Calculated properties

According to r2SCAN+rVV10, the band of the O-H stretch of weakly hydrogen-bonded OH bonded to In and Si (one mode per cell) at the reacting site before the step In-O-H* + HfCl4 → In-O-HfCl3* + HCl (earlier: InMe3 binds at O-H and loses Me as CH4, then H2O replaces the grafted group's Me with OH, releasing CH4 (twice)) on SiO2(101) (α-cristobalite, 4.9 single silanols/nm²) (1.6 nm² supercell) (remark: such values missed their lab check in r2SCAN+rVV10; rough for a hydrogen-bonded group) has an anharmonic wavenumber ν̃_anh (Morse approximation) of 3387 cm⁻¹.
According to r2SCAN+rVV10, the band of the antisymmetric N-H stretch of weakly hydrogen-bonded NH2 bonded to Si (one mode per cell) at the reacting site after the step N-H* + RuCp2 → N-Ru(C5H5)* + CpH on β-Si3N4(0001) with 6.0 NH2 and 6.0 NH per nm² (1.5 nm² cell) (remark: such values missed their lab check in r2SCAN+rVV10; the product may have lower forms; rough for a hydrogen-bonded group) has an anharmonic wavenumber ν̃_anh (Morse approximation) of 3432 cm⁻¹.